Computed values

Sr3Li2Mg2P4 [P-3m1, no. 164] / DFT (r2SCAN) / minimum optical phonon frequency ω_min at the Γ point (imaginary modes negative) 72.20 cm-1
Nb3WB4 [Cm, no. 8] / PET-OMat-S (machine-learned potential) / minimum optical phonon frequency ω_min at the Γ point (imaginary modes negative) 161.0 cm-1